Simulation summary

r2SCAN meta-GGA run on anti-Ruddlesden–Popper Ca4As2O (I4/mmm), NM calculation finished: E_form = -1.95 eV atom⁻¹
r2SCAN meta-GGA run on TaMg2LuO6 (R3) finished: E_form = -3.27 eV atom⁻¹
r2SCAN+U run on sodium ditungstate (I-4m2) finished: E_form = -2.22 eV atom⁻¹; vs measured: Na2W2O7 (Cmce): formation enthalpy -2485 kJ/mol
DFT (PBE) run on Ni3Zr (Pm-3m) finished: E_form = -0.44 eV atom⁻¹
r2SCAN meta-GGA run on CaCs2Cl4 (I4/mmm) finished: E_form = -2.52 eV atom⁻¹
optB88-vdW run on actinium nitride (Fm-3m) finished: E_form = -1.30 eV atom⁻¹
r2SCAN meta-GGA run on MgAg3Al2 (Immm) finished: E_form = -0.09 eV atom⁻¹
r2SCAN meta-GGA run on NaCsH2 (P4/nmm) finished: E_form = -0.27 eV atom⁻¹
r2SCAN meta-GGA run on NiRb2P2 (Pnma) finished: E_form = -0.47 eV atom⁻¹
r2SCAN meta-GGA run on GaCoMg (Pnma) finished: E_form = -0.06 eV atom⁻¹
r2SCAN+U run on MnRuVO6 (P312) finished: E_form = -1.84 eV atom⁻¹
r2SCAN+D4 run on LiAsTeS (Pmc21) finished: E_form = -0.56 eV atom⁻¹
DFT (PBEsol) run on Be4Mn7Si10 (I4/mmm) finished: E_form = -0.43 eV atom⁻¹
r2SCAN meta-GGA run on MnCuF4 (P21/c) finished: E_form = -2.38 eV atom⁻¹
DFT (PBE) run on AlTi2B6 (P6/mmm) finished: E_form = -0.69 eV atom⁻¹
r2SCAN meta-GGA run on Sc2CSe (R-3m) finished: E_form = -1.38 eV atom⁻¹
DFT (PBE) run on Li7B6 (P-6m2) finished: E_form = -0.12 eV atom⁻¹
r2SCAN meta-GGA run on Co2Gd2GeC (Immm) finished: E_form = -0.43 eV atom⁻¹
DFT (PBE) run on BeZr3B5 (P-62m) finished: E_form = -0.90 eV atom⁻¹
r2SCAN meta-GGA run on Fe3CoLi2O8 (P2/c) finished: E_form = -1.64 eV atom⁻¹
r2SCAN meta-GGA run on indium metaphosphate (Cc) finished: E_form = -2.27 eV atom⁻¹
r2SCAN meta-GGA run on GaBe3Ti2 (R-3m) finished: E_form = -0.34 eV atom⁻¹
r2SCAN+rVV10 run on W3Se2Br12 (C2/m) finished: E_form = -0.53 eV atom⁻¹
DFT (PBE) run on Pd3Y4Sb4 (P-43m) finished: E_form = -1.11 eV atom⁻¹